Simulation summary

phonons alone in PBEsol, at 300 K run on hexagonal potassium scandium telluride K₂Sc₆Te₉ in P6̄2m finished: mean free path of electrons at 300 K = 6.7 nm